formula, symmetry, case, theory, remark, result
InGaZnO4, P2/m, "Si on Ga's site next to a vacancy of Zn, Ga and Zn ordered in rows, charge 0, spin 1/2, about C1 symmetry, nucleus: In with 6 O at 2.10 to 2.28 Å, 4.59 Å from the atom with the most spin", HSE06, this charge is never the stable one, indium-115 quadrupole coupling constant eQV_zz/h 227 MHz; asymmetry parameter of the electric-field-gradient (EFG) tensor 0.71; net spin within the atom's Voronoi cell 0.000 electrons
bixbyite indium sesquioxide, Ia-3, "indium–oxygen divacancy (VIn–VO), charge 0, spin 1/2, on the In site with 6 O at a mean 2.19 Å, about C1 symmetry, nucleus: In with 6 O at 2.13 to 2.24 Å, 4.74 Å from the atom with the most spin", r2SCAN on HSE06 geometries, this charge is never the stable one, indium-115 quadrupole coupling constant eQV_zz/h -84.2 MHz; net spin within the atom's Voronoi cell 0.001 electrons